{"formula": "adsorbed H atom on the mixed Al–Ni termination of NiAl(110) in the presence of preadsorbed Cl (8.5 atoms nm⁻²)", "case": "A = 0.94 nm²", "xc": "rev-vdW-DF2", "shortest bond from adsorbate H to surface Ni [Å]": 1.62, "shortest bond from adsorbate H to surface Al [Å]": 1.90}